Calculated properties

Q: What does HSE06 give for K<sub>5</sub>As<sub>2</sub>O<sub>4</sub>(N<sub>3</sub>)<sub>3</sub> (space group P1, No. 1)?
A: The calculated min. direct gap is 5.14 eV.

Q: What does r²SCAN+U give for Sr<sub>2</sub>MnTiO<sub>6</sub> (space group P4/mmm, No. 123)?
A: The average volume per atom is 11.4 Å³ per atom.

Q: What does r2SCAN give for Li8SnSi (space group R3m)?
A: The average volume per atom is 16.9 Å³ per atom.

Task: estimate the a fit to the RPA's screening (on r²SCAN's bands) result for LiAgIn<sub>2</sub>Se<sub>4</sub> (space group I-4, No. 82).
Answer: inverse screening radius 1.16 Å⁻¹